First-principles data

Compound	Space group	System	Theory	Remark	Result
orthorhombic VOCl	Pmmn	+2.25% biaxial strain in the (001) plane	rVV10	without LO-TO splitting	highest Γ-point phonon frequency 550 cm⁻¹
hexagonal Al2NP	P-6m2	-	PBE+D3(BJ)	-	length of lattice vector a 3.604 angstrom; unit-cell parameter c 6.836 angstrom; density 2.137 g/cm³; average nearest-neighbour interatomic distance 2.081 angstrom